DFT results

## monoclinic BaReOs3Si4 in Cm, monoclinic
r2SCAN meta-GGA results
bulk modulus B_0: 189 GPa

## tetragonal Cu4GeO4 in I-4m2, tetragonal
r2SCAN+U results
bulk modulus B_0: 55 GPa

## Tl2Ta3NbO11 in C2221
r2SCAN meta-GGA results
bulk modulus B_0: 185 GPa

## NaTaW2Si6N12 in P63/mcm
r2SCAN meta-GGA results
bulk modulus B_0: 118 GPa